K1 O8 P2 Sb1 (C2/m, #12)
functional: DFT-r2SCAN
formation energy: -2.15 eV/atom

Au1 Rb5 Sn4 (P-1, #2)
functional: DFT-r2SCAN
formation energy: -0.33 eV/atom

F18 Na3 Ti4 (R-3, #148)
functional: DFT-r2SCAN
formation energy: -3.51 eV/atom

Fe2 H2 O7 Sr3 (I4/mmm, #139)
functional: DFT-PBE
formation energy: -1.93 eV/atom

H3 Lu3 Se1 Te2 (P3m1, #156)
functional: vdW-DF-cx
formation energy: -1.18 eV/atom

Au1 Bi1 Cs2 (Cmme, #67)
functional: r2SCAN+rVV10
formation energy: -0.51 eV/atom

La3 O10 Re2 (C2/m, #12)
functional: DFT-r2SCAN
formation energy: -2.85 eV/atom

NaTlSe2 (R-3m)
functional: HSEsol
formation energy: -0.60 eV/atom

Ag1 Al1 Mg2 S4 (Pmn21, #31)
functional: HSEsol
formation energy: -1.25 eV/atom

Na2 O4 Pb1 Ti1 (C2, #5), no spin
functional: DFT-r2SCAN
formation energy: -2.25 eV/atom

Cr1 O6 Ra1 Si2 (P4/mmm, #123)
functional: r2SCAN+U
formation energy: -2.98 eV/atom

Ba2La2Co4O11 (Pmmm)
functional: r2SCAN+U
formation energy: -2.31 eV/atom

Na4HgAs2 (Immm)
functional: r2SCAN+rVV10
formation energy: -0.37 eV/atom

Co1 Ta2 V3 (P63/mmc, #194)
functional: DFT-r2SCAN
formation energy: -0.17 eV/atom

w-aluminium nitride
functional: DFT-HSE06
formation energy: -1.51 eV/atom
expt.: formation enthalpy = -318 kJ/mol (hexagonal, 298 K)

Al4 C1 Mn4 (I4/mmm, #139)
functional: DFT-PBE
formation energy: -0.16 eV/atom